Calculated properties

Calculations on HgZnSSe (R3m) (+2% uniaxial strain along [0001]) with r2SCAN yield a theoretical band gap of 0.66 eV.